We ran r2SCAN on orthorhombic Dy3Er3Pb2B2 (space group Pmmm, no. 47) and found that its volume is 25 Å³ per atom.